Calculated properties

At the a collision-limit estimate on CCSD(T)//PBE0-D3(BJ) level, the gas-phase reaction TeMe(OMe) → TeMe + OMe (remark: not checked against measurements; spin-orbit coupling is treated only roughly) shows an upper bound on log10(k∞/s⁻¹) at 200 °C of -5.9, an upper bound on log10(k∞/s⁻¹) at 300 °C of -1.8 and an upper bound on log10(k∞/s⁻¹) at 400 °C of 1.1.
According to a collision-limit estimate on ωB97M(2)//PBE0-D3(BJ), the gas-phase reaction WO2Cl2 → WO2Cl + Cl (remark: not checked against measurements) has an upper bound on log10(k∞/s⁻¹) at 200 °C of -31.8, an upper bound on log10(k∞/s⁻¹) at 300 °C of -23.2 and an upper bound on log10(k∞/s⁻¹) at 400 °C of -17.2.
According to a collision-limit estimate on PBE0-D3(BJ), the gas-phase reaction Ti(nPr)(OMe)3 → Ti(OMe)3 + nPr (remark: not checked against measurements) has an upper bound on log10(k∞/s⁻¹) at 200 °C of -2.2, an upper bound on log10(k∞/s⁻¹) at 300 °C of 2.0 and an upper bound on log10(k∞/s⁻¹) at 400 °C of 4.9.
At the a collision-limit estimate on CCSD(T)//PBE0-D3(BJ) level, the gas-phase reaction SnMe3(OSiH3) → SnMe3 + OSiH3 (remark: not checked against measurements) shows an upper bound on log10(k∞/s⁻¹) at 200 °C of -30.1, an upper bound on log10(k∞/s⁻¹) at 300 °C of -21.7 and an upper bound on log10(k∞/s⁻¹) at 400 °C of -15.7.